InGaZnO$_4$ (amorphous), O atom (bonded to 1 Ga and 3 Zn; 3.52 Å from the defect) at interstitial H (charge -1; as H on metal; nearest metals Zn at 1.7 Å, In at 1.9 Å, Zn at 2.4 Å, In at 3.1 Å and Ga at 3.5 Å); HSE06 on r²SCAN geometries (remark: such values missed their lab check; a learned potential made the glass; usually not the lowest form at this charge); oxygen-17 quadrupolar coupling C_Q 2.13 MHz